{"compound": "Ti-site Au in amorphous Ti42Si8N50", "system": "averaged over the different sites", "method": "DFT (r2SCAN)", "remark": "a learned potential made the glass", "atoms-in-molecules (AIM) charge on Au [e]": -0.21, "Bader volume of Au [Å3]": 20.5, "local magnetic moment of Au [μB]": 0.0, "nearest-neighbour distance from Au [angstrom]": 2.19}
{"compound": "amorphous InGaZnO_x (In/Ga/Zn molar ratio 10/1/1)", "system": "Zn atom (bonded to 4 O; 2.76 Å from the defect) at an O vacancy holding two H (charge +2; as one H on metal and a hydroxyl; the missing O was bonded to 2 In, 1 Ga and 1 Zn; nearest metals In at 2.1 Å, Zn at 2.2 Å, In at 2.2 Å, Ga at 2.4 Å and Ga at 3.7 Å)", "method": "DFT (r2SCAN)", "remark": "not checked against measurements; a learned potential made the glass; without the cell's charged background, about 0.2 eV higher per unit of positive charge; with the core hole its sign may differ", "Zn 1s binding energy shift in the initial-state approximation, relative to the Zn mean in the pristine film [eV]": -0.03, "initial-state Zn 1s core-level binding energy shift relative to the same atom in the defect-free structure [eV]": 0.20}